DFT results

With an independent-particle absorption spectrum (r2SCAN+rVV10, shifted to HSE06's gap), we obtain for double perovskite Cs2InSbCl6 a photovoltaic efficiency limit for an absorber thickness of 100 nm of 16.9 %, a Δn(589 nm) of 0.000, an index of refraction at 589 nm of 2.76 and a computed absorption onset offset E_onset − Eg of 0.03 eV.
With r2SCAN with independent particles and HSE06's gap, we obtain for monoclinic NaAsTe2 (C2/c) a photovoltaic efficiency limit for an absorber thickness of 100 nm of 20.9 %.
Calculations on Na2AgAs (Cmcm) with r2SCAN with independent particles and HSE06's gap yield a photovoltaic efficiency limit for an absorber thickness of 100 nm of 22.4 %.
With an independent-particle absorption spectrum (r2SCAN+rVV10, shifted to HSE06's gap), we obtain for tetragonal KCdP (P4/nmm) a photovoltaic efficiency limit for an absorber thickness of 100 nm of 18.1 %, a Δn(589 nm) of 0.086, an index of refraction at 589 nm of 3.20 and a computed absorption onset offset E_onset − Eg of 0.07 eV.